## clean (111) surface of copper, reaction [C4H9S]* + Ru(EtCp)(NC4H4) → EtCp* + [C4H9S]Ru(NC4H4) (Ru(EtCp)(NC4H4) = (ethylcyclopentadienyl)(pyrrolyl)ruthenium) at a full inhibitor layer of butanethiol (bound by BuSH → C4H9S* + ½ H2; 6.1 per nm²), less one molecule per cell,, slab cell with a surface area of 1.48 nm²
r2SCAN+rVV10 results
remark: an inhibitor lifts off the surface, over an unknown barrier; an unconfirmed saddle; includes a rearrangement of the surface
Bader charge of the reacting Cu atom at the transition state: 0.10 e
Bader charge of the reacting S atom at the transition state: -0.37 e
Bader charge of the reacting Ru atom at the transition state: 0.77 e